{"compound": "Cd3ZnS4", "space_group": "P-43m", "method": "PBEsol", "wavenumber of the lowest-lying optical phonon at the Brillouin zone centre (negative if imaginary) [cm^-1]": 54.40, "Δn (ne − no)": 0.000}
{"compound": "rhombohedral Li3AgCl4", "space_group": "R3m", "method": "PET-MAD-S 1.6+D3(BJ) (machine-learned potential)", "wavenumber of the lowest-lying optical phonon at the Brillouin zone centre (negative if imaginary) [cm^-1]": 20.24}
{"compound": "tetragonal Co6InSb", "space_group": "P4/mmm", "method": "PET-OMat-S (machine-learned potential)", "wavenumber of the lowest-lying optical phonon at the Brillouin zone centre (negative if imaginary) [cm^-1]": 74.97}
{"compound": "tetragonal LaTa2Sn2", "space_group": "I4/mmm", "method": "PET-OMAD-S (machine-learned potential)", "wavenumber of the lowest-lying optical phonon at the Brillouin zone centre (negative if imaginary) [cm^-1]": 92.54}
{"compound": "cubic double perovskite Ba2UZnO6", "system": "(001) in-plane biaxial strain of +1.5%", "method": "PBEsol", "wavenumber of the lowest-lying optical phonon at the Brillouin zone centre (negative if imaginary) [cm^-1]": -77.00, "average ε∞": 4.922, "long-wavelength index of refraction (isotropic average)": 2.219}
{"compound": "tetragonal NbCu2", "space_group": "I4/mmm", "method": "MACE-MPA-0 (machine-learned potential)", "wavenumber of the lowest-lying optical phonon at the Brillouin zone centre (negative if imaginary) [cm^-1]": 132.1}
{"compound": "BaSe2O", "space_group": "P-421m", "method": "MACE-MPA-0 (machine-learned potential)", "wavenumber of the lowest-lying optical phonon at the Brillouin zone centre (negative if imaginary) [cm^-1]": -59.00}
{"compound": "BaRa2Ga3Si3H3", "space_group": "R3", "method": "PET-MAD-S 1.6 (machine-learned potential)", "wavenumber of the lowest-lying optical phonon at the Brillouin zone centre (negative if imaginary) [cm^-1]": 46.97}
{"compound": "rhombohedral InBPAs", "space_group": "R3m", "method": "PET-OMAD-S (machine-learned potential)", "wavenumber of the lowest-lying optical phonon at the Brillouin zone centre (negative if imaginary) [cm^-1]": 36.48}
{"compound": "CrMo2SiN2", "space_group": "P4mm", "method": "PET-OMat-S (machine-learned potential)", "wavenumber of the lowest-lying optical phonon at the Brillouin zone centre (negative if imaginary) [cm^-1]": -46.54}
{"compound": "tetragonal Ni9AuSi2", "space_group": "P4/mmm", "method": "SevenNet-l3i5 (machine-learned potential)", "wavenumber of the lowest-lying optical phonon at the Brillouin zone centre (negative if imaginary) [cm^-1]": 71.46}
{"compound": "tetragonal GdBi2O4Cl", "space_group": "P4/mmm", "system": "-3% biaxial (001) strain at constant perpendicular cell length", "method": "HSE06", "wavenumber of the lowest-lying optical phonon at the Brillouin zone centre (negative if imaginary) [cm^-1]": 63.14}
{"compound": "tetragonal PbSn2ZnS4", "space_group": "P4mm", "method": "PET-MAD-S 1.6 (machine-learned potential)", "wavenumber of the lowest-lying optical phonon at the Brillouin zone centre (negative if imaginary) [cm^-1]": -148.2}
{"compound": "orthorhombic MoPtSi", "space_group": "Cmmm", "method": "HSE06", "wavenumber of the lowest-lying optical phonon at the Brillouin zone centre (negative if imaginary) [cm^-1]": -120.7}
{"compound": "Pb2Sc2O5", "space_group": "C2/m", "method": "MACE-MPA-0 (machine-learned potential)", "wavenumber of the lowest-lying optical phonon at the Brillouin zone centre (negative if imaginary) [cm^-1]": -27.64}
{"compound": "monoclinic Ca2N2S", "space_group": "C2/c", "method": "SevenNet-0 (machine-learned potential)", "remark": "doubtful", "wavenumber of the lowest-lying optical phonon at the Brillouin zone centre (negative if imaginary) [cm^-1]": 82.21}
{"compound": "C15 PuNi2", "space_group": "Fd-3m", "method": "MACE-MPA-0 (machine-learned potential)", "wavenumber of the lowest-lying optical phonon at the Brillouin zone centre (negative if imaginary) [cm^-1]": 88.48}
{"compound": "tetragonal yttrium tantalate", "space_group": "P-4m2", "method": "SevenNet-0 (machine-learned potential)", "wavenumber of the lowest-lying optical phonon at the Brillouin zone centre (negative if imaginary) [cm^-1]": -133.2}
{"compound": "orthorhombic Au4NiGa", "space_group": "Cmmm", "method": "MACE-MPA-0 (machine-learned potential)", "wavenumber of the lowest-lying optical phonon at the Brillouin zone centre (negative if imaginary) [cm^-1]": 50.91}
{"compound": "PdCuSbSeS", "space_group": "Cmc21", "method": "SevenNet-0 (machine-learned potential)", "wavenumber of the lowest-lying optical phonon at the Brillouin zone centre (negative if imaginary) [cm^-1]": 41.23}
{"compound": "monoclinic BaLuLiTe3", "space_group": "P21/m", "method": "PET-MAD-S 1.6+D3(BJ) (machine-learned potential)", "wavenumber of the lowest-lying optical phonon at the Brillouin zone centre (negative if imaginary) [cm^-1]": 38.40}
{"compound": "orthorhombic Cu2PbSe2Te", "space_group": "Imm2", "method": "PET-MAD-S 1.6 (machine-learned potential)", "wavenumber of the lowest-lying optical phonon at the Brillouin zone centre (negative if imaginary) [cm^-1]": 37.35}
{"compound": "rhombohedral Au2CuSb4", "space_group": "R-3m", "method": "PET-OMat-S (machine-learned potential)", "wavenumber of the lowest-lying optical phonon at the Brillouin zone centre (negative if imaginary) [cm^-1]": 11.33}
{"compound": "trigonal Pt2NiAgAl6", "space_group": "P3m1", "method": "MACE-MPA-0 (machine-learned potential)", "wavenumber of the lowest-lying optical phonon at the Brillouin zone centre (negative if imaginary) [cm^-1]": 65.49}